Simulation summary

Sr3Ga2SnSi (Imm2), +2.25% shear strain between [001] and [100]; DFT-HSE06; average DOS within approximately ±0.2 eV of the Fermi level 0.249 states/eV per atom; strain energy 1.399 meV/atom; shearing stress 0.682 GPa
TaFeIr2 (I-4m2); r²SCAN+rVV10 (remark: not the ground state); average DOS within approximately ±0.2 eV of the Fermi level 0.604 states/eV per atom; average Fermi velocity 3.267 10⁵ m/s; spin polarization around the Fermi energy -25.44 %; largest local magnetic moment (spin contribution) 2.991 μ_B
ZrZnGa2 (P4/mmm), pressure: 1.5 GPa; HISS; average DOS within approximately ±0.2 eV of the Fermi level 0.202 states/eV per atom; average Fermi velocity 10.46 10⁵ m/s
YZnSn2 (P4/nmm); DFT-HSE06; average DOS within approximately ±0.2 eV of the Fermi level 0.358 states/eV per atom
TiGaSi (Cmcm), +2.4% biaxial strain parallel to (001), zero out-of-plane strain; r²SCAN+SOC; average DOS within approximately ±0.2 eV of the Fermi level 0.501 states/eV per atom; strain energy 14.06 meV/atom; average in-plane normal stress (+ tensile, − compressive) 5.973 GPa
HfMoGe4 (C2/m); SG4; average DOS within approximately ±0.2 eV of the Fermi level 0.298 states/eV per atom
Pb2Sc2STe4 (R3m); rVV10; average DOS within approximately ±0.2 eV of the Fermi level 0.199 states/eV per atom; G_VRH 13.26 GPa; modulus of elasticity (Hill average) 34.72 GPa; stiffness matrix element C11 59.35 GPa; stiffness matrix element C12 22.37 GPa; stiffness matrix element C13 20.03 GPa
Ta3In (Pm-3n); DFT-PBEsol; average DOS within approximately ±0.2 eV of the Fermi level 1.469 states/eV per atom; energy relative to the P4/mmm phase 81.30 meV/atom